Computed values

With rev-vdW-DF2, we obtain for MoSbBi (space group C2/m, No. 12) (remark: doubtful: it relaxed to a cell whose proportions differ from the given one's by over 8%) a formation energy per atom of 0.1 eV/atom.
Calculations on Sc2Ni4AlSi3 (space group P-4m2, No. 115) (+3.38% shear strain between [110] and [001]) with PET-MAD-S 1.6 (machine-learned potential) yield a ΔE vs. the undeformed cell of 3.306 meV per atom and a shearing stress of 2.315 GPa.
Calculations on Ca3Sc3Sn2TaO14 (space group P321, No. 150) with TM yield a computed Eg^dir of 3.097 eV.
With r²SCAN, we obtain for W4Mo3 (space group R-3m, No. 166) (+2.4% biaxial strain in the (0001) plane) a perpendicular strain ε⊥ along the (0001) normal of -1.888 %.
Calculations on W2Ru3Ni (space group Cm, No. 8) (-2.4% biaxial strain in the (100) plane) with r²SCAN yield a volume per atom of 14 Å^3/atom.
With PBEsol, we obtain for Co2RhAl4 (space group R-3m) a C33 of 281.5 GPa, a C44 of 79.91 GPa, a ν_VRH of 0.262, an aggregate compressional wave velocity VP of 6.913 km s⁻¹, a polycrystalline shear wave velocity of 3.924 km s⁻¹ and a Debye temperature derived from elastic moduli of 548.9 K.
With rMS-RPBEl, we obtain for FePd5 (space group P4/mmm, No. 123) a computed bandgap of 0.0 eV.
Calculations on CaAl2As2 (space group P63/mmc, No. 194) with HSE06 yield a computed Eg^dir of 1.781 eV.
Calculations on Sr2NiCu (space group P63/mmc, No. 194) with MACE-MPA-0 (machine-learned potential) yield a G_Hill of 12.99 GPa, a Hill-averaged Young's modulus of 33.50 GPa, a C11 of 58.31 GPa, a C12 of 21.22 GPa, a C13 of 10.78 GPa and a C33 of 42.14 GPa.
With SevenNet-l3i5 (machine-learned potential), we obtain for Co4ZnSi3 (space group R3, No. 146) a formation energy per atom of -0.5 eV/atom.
Calculations on Ce2HfO6 (space group P-3m1) (-2% uniaxial strain along [0001]) with SevenNet-0+D3(BJ) (machine-learned potential) yield a ΔE vs. the undeformed cell of 2.710 meV per atom and a tension-positive uniaxial stress of -3.490 GPa.
Calculations on Hf2ScN (space group P63/mmc, No. 194) with PET-OMat-S (machine-learned potential) yield a volume per atom of 18 Å^3/atom.
With CHGNet 0.3.0+D3(BJ) (machine-learned potential), we obtain for C4H21NO6 (space group P21/m, No. 11) (remark: without LO-TO splitting) a highest optical phonon frequency at Γ of 3312 1/cm.
Calculations on Nb2VSe4Te2 (space group P3m1, No. 156) with rev-vdW-DF2 yield a volume per atom of 24 Å^3/atom.
With r²SCAN, we obtain for silver(II) sulfate (space group I-4, No. 82) a formation energy per atom of -1.0 eV/atom.
With HSE06, we obtain for GdPd2Ga3 (space group P6/mmm, No. 191) a volume per atom of 18 Å^3/atom.